DFT results

amorphous InGaZnO4 (a-InGaZnO4), O atom (of a hydroxyl; neighbours Ga at 1.96 Å (which has 5 O), Zn at 2.07 Å (5 O), In at 2.55 Å (5 O); H at 1.000 Å; 1.0 Å from the defect) at interstitial H (charge -1; as a hydroxyl; nearest metals Ga at 2.6 Å, Zn at 2.6 Å, Zn at 2.8 Å, In at 2.9 Å and In at 3.1 Å)
functional: r2SCAN ΔSCF
remark: a learned potential made the glass; metals trap two of the electrons, and in HSE06 such forms are almost never as stable as charge +1; without the cell's charged background, about 0.2 eV higher per unit of positive charge
EB(O 1s) − ⟨EB(O 1s, defect-free film)⟩: 0.52 eV